hybrid DFT (HSE06) predicts that a Si vacancy with added 3 H near the interface of SiO2 on the polar faces of 4H-SiC (0.7 Å into the 4H-SiC from interface 1, the Si face, (0001), of 4H-SiC against SiO2) (remark: one site in one model; not checked against measurements) has a binding energy (positive if bound) relative to 3 separate atoms of interstitial H 7.0 Å into the 4H-SiC (Fermi level at the CBM of 4H-SiC) of 7.27 eV.